Calculated properties

Al on Hf's site in a stack of amorphous HfO2 between TiN(001) electrodes, 3.2 Å from the electrode's outer plane at interface 1, in the amorphous HfO2, at a site bonded to 1 N + 5 O, 8.6×10¹³ per cm² by r²SCAN (remark: one site in one model; the defect moves or rebonds away from this site; includes a wider rearrangement of the stack; not checked against measurements) -> formation energy at the electrode's Fermi level (against fcc Al and hcp Hf) 1.01 eV